Simulation summary

B4Y (space group P4/mbm, no. 127), dilute Ni solute by r2SCAN (remark: it replaces Y; with a chemical potential of -3.23 eV for the replaced atom) => solution energy relative to the elemental solute 1.38 eV
epsilon-Cu3Sn (space group Pmmn, no. 59), dilute Au solute by r2SCAN (remark: it replaces Sn; with a chemical potential of 0.0 eV for the replaced atom) => solution energy relative to the elemental solute -0.19 eV
BPd3 (space group Pnma, no. 62), dilute O_{B} defect by r2SCAN (remark: with a chemical potential of -0.56 eV for the replaced atom) => solution energy relative to the elemental solute 0.34 eV
Ge3SiTi2 (space group C2221, no. 20), dilute As solute by r2SCAN (remark: it replaces Si; with a chemical potential of -0.27 eV for the replaced atom) => solution energy relative to the elemental solute -0.48 eV
CuPdSi2Zr (space group I-4m2, no. 119), dilute Au solute by r2SCAN (remark: it replaces Pd; with a chemical potential of -1.26 eV for the replaced atom) => solution energy relative to the elemental solute 0.06 eV
Er (space group P63/mmc), dilute Cu solute by r2SCAN (remark: it replaces Er) => solution energy relative to the elemental solute 1.18 eV, solution energy at the solubility limit 1.78 eV, volume difference relative to the pure host -24.0 Å³ per solute atom
hexagonal Si2Y, dilute Sc solute by r2SCAN (remark: it replaces Y; with a chemical potential of -1.93 eV for the replaced atom) => solution energy relative to the elemental solute -1.24 eV
Co2N (space group Pnnm, no. 58), dilute Te solute by r2SCAN (remark: it replaces Co; with a chemical potential of 0.0 eV for the replaced atom) => solution energy relative to the elemental solute 4.37 eV